| crystal | space group | case | theory | remark | result |
|---|---|---|---|---|---|
| In-Ga-Zn oxide (amorphous, 4:2:3 metal atomic ratio) | - | Ga atom (bonded to 4 O at 1.83 to 1.94 Å), defect-free, melt-quenched sample 5 | HSE06 on r²SCAN geometries | such values missed their lab check; a learned potential made the glass | ⁷¹Ga quadrupolar coupling constant C_Q 16.4 MHz |
| H-doped ZnO (P63mc, 2.08% of O sites substituted, 8.8×10²⁰ cm⁻³) | - | neutral dopant in a 3m configuration, repeated periodically, cell clamped at the dopant-free r2SCAN lattice, SO coupling ignored | HSE06 on r²SCAN geometries | not checked against measurements; another form is close in energy, and other methods may prefer it | EF relative to the CB edge (undoped host, equal number of excess electrons, jellium countercharge) 1.038 eV |
| Co at the Σ5 (310)[001] symmetric tilt grain boundary in fcc Cu | - | substitutional solute on the Cu site, 4.95 atoms nm⁻² | PBEsol | - | moment on the Co solute atom 1.61 Bohr magnetons |
| amorphous SiO2 with 4.1 OH per nm² | - | reaction [CH2O3S]H* + RuO4 → [CH2O3S]ORuO2(OH)* at a full inhibitor layer of methanesulfonic acid (bound by MeSO3H + OH* → CH3SO3* + H2O; 3.4 per nm²), 1.45 nm² cell, gas at 10 Pa | transition-state theory on HSE06-D3(BJ)//r²SCAN+rVV10 | not checked against measurements; an unconfirmed saddle; one patch of a glass that a learned potential made; the slab has a lower form; with estimated vibrations | log10(r_net / s⁻¹) per site at 150 °C, competing reactions neglected -10.2; log10(r_net / s⁻¹) per site at 250 °C, competing reactions neglected -8.2; log10(r_net / s⁻¹) per site at 350 °C, competing reactions neglected -6.9 |
| Pd2Tl | Pnma | r2SCAN structure, axes b < a < c | LAK + Boltzmann transport with a constant relaxation time | the same calculation in r2SCAN missed its lab check on Hall coefficients for a constant mean free path; so anisotropic that a polycrystal's value can lie far from the mean | low-field ordinary Hall constant at 295 K for a field applied along the a direction (positive if hole-like) -0.221 ×10⁻¹⁰ m³/C; weak-field ordinary Hall coefficient at 295 K with the magnetic field along the b axis -2.22 ×10⁻¹⁰ m³/C; RH (ordinary, B → 0, B ∥ c, T = 295 K, negative if electron-like) 2.46 ×10⁻¹⁰ m³/C; ordinary Hall coefficient R0 in the weak-field limit at 295 K, averaged over directions (negative for electron-like carriers) 0.005 ×10⁻¹⁰ m³/C |
| zinc blende Al0.75Sc0.25N with In on 2.08% of the cation sites | - | stress-free, one quasi-random Al35Sc12InN48 cell | r2SCAN | not checked against measurements | lattice parameter a 4.509 Å |
| Hf5P7Pd9 | Amm2 | after r2SCAN structural relaxation, unit cell with a < c < b | PBEsol + Boltzmann transport with a constant mean free path | the same calculation in r2SCAN missed its lab check; so anisotropic that a polycrystal's value can lie far from the mean | Hall carrier density at 295 K from the absolute value of the average Hall coefficient 2.60 ×10²² cm⁻³; Hall mobility per nanometre of carrier mean free path (T = 295 K) 0.427 cm² V⁻¹ s⁻¹ |
| amorphous hydrogenated silicon carbonitride (a-SiCN:H) containing 21 at.% hydrogen (Si46N32C26H28 model) | - | one H2O molecule, most stable site in a single supercell, center 2.06 Å from the nearest unperturbed host atom, shortest guest–host distance d(H–N) = 1.80 Å | r²SCAN on r²SCAN+rVV10 geometries | not checked against measurements; the glass is a bond-switching model; for the intact gas, which may also react with the glass | solution energy E_sol (gas-phase reference, negative = bound) -0.64 eV |
| freestanding (101)-oriented ZrO2 thin film 8 cation layers thick, cut from the ferroelectric orthorhombic Pca2_1 phase | - | polar axis along c, under +3% biaxial strain, clean surfaces | one-shot HSE06 on r²SCAN+rVV10 orbitals and geometries | this method missed its lab check; it may have no barrier to the lower form; only metastable; the k-mesh can miss a band edge | ionization energy from the bulk VBM at the positive polar surface 6.60 eV; IP (bulk VBM, P⁻ surface) 7.48 eV |
| indium gallium zinc oxide | P2/m | complex formed by Sn at the In position and a missing Zn atom, Ga and Zn ordered in rows, charge 0, spin 1/2, on the In site with 6 O at a mean 2.19 Å, about C1 symmetry, nucleus: Ga with 4 O at 1.82 to 1.89 Å, 2.41 Å from the atom with the most spin | DD-PBE0 on HSE06 geometries | this charge is never the stable one; the isotropic part lacks core polarization | gallium-69 contact hyperfine constant -54.3 MHz; ⁶⁹Ga anisotropic hyperfine parameter b (A∥ = a + 2b) 1.05 MHz |
| zinc-blende boron nitride | - | missing N atom, charge 0, spin 1/2, about D2d symmetry, nucleus: B with 4 N at 1.56 Å, 2.52 Å from the atom with the most spin, mean of 8 alike | PBEsol on HSE06 geometries | - | isotropic hyperfine parameter a for ¹¹B 7.34 MHz; b(¹¹B) (A∥ = a + 2b) 0.98 MHz; CQ(¹¹B) 0.06 MHz; atomic spin population (Voronoi partitioning) 0.009 electrons |
| Au adsorbed on free-standing monolayer 1T-HfSe2 | - | - | HSE06 | a charge is only barely stable; such values missed their lab check | charge-state transition level (0/1−) referenced to the VBM 1.30 eV; charge-state transition level (0/1−) under the CBM 0.07 eV; ε(0/-1) vs. vacuum -4.84 eV |
| aminated monoclinic HfO2(001), with 3.8 bridging NH2 and 3.8 bridging OH per nm² | - | reaction N-H* + SiMe3(NMe2) → N-SiMe3* + HNMe2 (SiMe3(NMe2) = (dimethylamino)trimethylsilane), 1.06 nm² cell | rev-vdW-DF2//r²SCAN+rVV10 | r2SCAN+rVV10 missed its lab check on barriers; a lower path may exist; the slab has a lower form | activation barrier relative to the adsorbed state 1.49 eV; ΔETS (vs. separated reactants) 0.89 eV |
| Ir_4 cluster on monolayer MoS2 | - | adsorption only, no surface reaction | rev-vdW-DF2 | the same calculation in r2SCAN+rVV10 missed its lab check | energy of the heaped or upright form less the flat-lying form -0.65 eV |
| Si–Si bond rupture on H₂O attack in aqueous medium (silicon represented by the cluster Si(OH)3–SiH3) | - | no further explicit waters, etchant at 1 mol/L, direct path with no adduct | ωB97M-V/C-PCM//B3LYP-D4 | this method missed its lab check | Gibbs energy change ΔG for forming the prereaction complex from the separated reactants at 25 °C 6.3 kJ/mol; Gibbs energy of the transition state relative to the separated reactants (Si-O forms, Si-Si breaks and H transfer, 25 °C) 150.4 kJ/mol; free energy of the product complex with respect to the isolated reactants at 25 °C -104.5 kJ/mol |
| adsorbed SiH2SiH2 on Si-terminated NiSi2(111) | - | - | r²SCAN+rVV10//rev-vdW-DF2 | the same calculation in rev-vdW-DF2 missed its lab check | formation energy referenced to gas-phase SiH4 and H2 -1.16 eV |
| Σ75 (7-51)[11-2] symmetric tilt grain boundary in diamond-cubic Si | - | - | r2SCAN | - | minimum Si-Si separation 2.31 Å |
| perovskite-phase SrTiO3 with Ca occupying 1 of the Sr sites in 8 formula units | - | stress-free, space group P1, pseudocubic axes a ≤ b ≤ c, single domain at 0 K and fixed strain | r²SCAN+rVV10 with PBEsol's Born charges and ε∞ | this method missed its lab check; a very soft mode makes the permittivity uncertain along one axis; functionals disagree on whether it's polar; the cell is polar, so this may be a frozen ferroelectric's response; omits the quantum motion that keeps real SrTiO3 non-polar | static relative permittivity εr (lowest principal value) 269; intermediate principal static relative permittivity 520; largest eigenvalue of the static dielectric tensor 900 |
| Si vacancy near the interface of SiO2 on Si(001) under 1.5% biaxial tension | - | 7.6 Å into Si from interface 1, 4-fold Si-coordinated site | HSE06 | one site in one model | net spin moment, q = +1 1 Bohr magnetons; minimum Si–Si distance across the vacancy (q = +1) 2.98 Å; maximum Hirshfeld spin moment on a single atom (Si), charge state +1 0.46 Bohr magnetons |
| near-interface oxygen vacancy in a-Al2O3/a-SiO2 | - | 2.1 Å into a-Al2O3 from interface 1, 3 Al neighbors, EF = E_VBM(a-Al2O3), O2 molecule reference | r2SCAN | one site in one model; not checked against measurements | formation energy (q = +1) 4.16 eV; formation energy (q = 0) 6.67 eV |
| WC-type tantalum(III) nitride | - | N-vacancy-assisted migration of N-site F, path: the lowest for long-range travel within one plane | RPBE | a rival form or path lies close; a doubtful electronic state; not checked against measurements | migration volume ΔVm = ∂Em/∂P 3.0 Å3; dE_m/dε for in-plane biaxial strain, (001) plane (ε > 0 in tension) -36 meV/%; lower limit over orientations of the slope of hopping barrier versus tensile strain, uniaxial loading along [100] -32 meV/%; maximum strain derivative of the migration barrier over orientations, uniaxial stress along [100] (tensile strain positive) 26 meV/% |
| gaseous SnH(OMe) | - | name: hydrido(methoxo)tin | ωB97X-D3(BJ) | - | net Hirshfeld charge on the Sn atom 0.41 e; Hirshfeld charge on the terminal H atom bonded to the central Sn -0.14 e; charge on the MeO ligand from Hirshfeld population analysis -0.27 e |
| gas-phase dissociative electron attachment e⁻ + TiF4(PMe3) → TiF4⁻ + PMe3 | - | - | ωB97M-V//ωB97X-D3(BJ) | not checked against measurements | reaction threshold energy from thermochemistry at 0 K -1.12 eV |
| amorphous Y2O3 network | - | reaction Y-O + HF → Y-F + H-O of one molecule with one Y-O bond, for one 2.32 Å Y–O bond chosen for its low-energy transition state, attacked Y coordinated by 6 O, leaving O by 3 Y, Y–O–Y angles 96° and 131° to that bond | rev-vdW-DF2 on r²SCAN+rVV10 geometries | the same calculation in r2SCAN+rVV10 missed its lab check on reaction energies; a learned potential made the glass; other bonds change too; the search is unsure in glasses with a metal; the molecule falls apart with no barrier | energy of the product minus that of the free molecule plus the empty glass -1.87 eV |